First-principles data

[HSE03] GeBiSbSe4 (space group Pm, no. 6) (remark: doubtful: it includes the strain energy of another functional's geometry): alloy formation enthalpy from the R3m parent compounds GeBi2Se4 and GeSb2Se4 = 0.699 meV per atom